First-principles data

Calculations on an O atom (bonded to 2 In and 1 Ga; to 3 In and 1 Ga without the defect; 2.30 Å from the defect) at an O vacancy (charge +2; the missing O was bonded to 2 In, 1 Ga and 1 Zn; nearest metals In at 2.3 Å, Zn at 2.5 Å, In at 3.0 Å, Ga at 3.3 Å and Ga at 3.4 Å) in amorphous InGaZnO4 (cooled at 270 K/ps) with r2SCAN (remark: not checked against measurements; a learned potential made the glass; includes a lasting rearrangement of the glass; without the cell's charged background, about 0.2 eV higher per unit of positive charge; with the core hole its sign may differ) yield an initial-state ΔBE(O 1s) vs. the O mean in the defect-free film of 0.33 eV and an initial-state O 1s core-level binding energy shift relative to the same atom in the defect-free structure of 0.26 eV.